1. (010) orthorhombic Ir5Cr surface (Cmmm), 11.4 Å film: HSE06 (remark: doubtful: it includes the strain energy of another functional's geometry) surface energy 3.18 J/m2
2. Sc2CoGa (P4/mmm), neutral Ga vacancy, 32-atom cell: r2SCAN mean radial displacement of the defect's first coordination shell (positive outward) -0.021 Å, displacement d_max of the most displaced host atom 0.066 Å
3. cubic Ga7Ag (Fm-3m), substitutional aluminum impurity at the gallium site (Al_Ga) (next to 12 Ga), 1 in 28: r²SCAN+SOC electronic density of states near the Fermi level (within about 0.4 eV) 0.364 states/eV per atom
4. trigonal Al2GaPSb2 (P3m1), substitutional sulfur impurity at the phosphorus site (S_P) (next to 3 Al and 1 Ga), 1 in 6: r2SCAN (remark: doubtful) cell spin magnetic moment 0.375 Bohr magnetons, highest spin moment of any atom 0.037 Bohr magnetons